Calculated properties

crystal; symmetry; case; theory; EA [eV]
SnGeN2; Ima2; (010) slab, slab thickness = 3.8 Å; HSE06@PBE; 3.60